Simulation summary

According to PBEsol, Cs3CoH6(110) (No. 225) (12.4 Å film) has a surface energy of 0.30 J/m2.

According to HSE06, the (001) surface of WIr3 (Pmmn) (9.6 Å film) (remark: doubtful: it includes the strain energy of another functional's geometry) has a surface energy of 3.25 J/m2.

At the HSE12 level, In3Ga2Te5(110) (No. 139) (12.1 Å film) (remark: doubtful: it includes the strain energy of another functional's geometry) shows a surface energy of 0.17 J/m2.

According to PBEsol, orthorhombic RuB2(100) (5.7 Å film) has a surface energy of 2.88 J/m2.

According to r²SCAN+SOC, TaRh3(0001) (No. 194) (11.0 Å film) has a surface energy of 2.55 J/m2.

According to WC, Ru2RhAl3(110) (No. 123) (4.2 Å film) (remark: doubtful: it includes the strain energy of another functional's geometry) has a surface energy of 2.69 J/m2.

At the PBEsol level, the (101) surface of Fe8N (I4/mmm) (8.3 Å film) shows a surface energy of 2.78 J/m2.

At the MACE-MPA-0 (machine-learned potential) level, Rb2LiTiCl6(10-10) (No. 164) (12.1 Å film) shows a surface energy of 0.11 J/m2.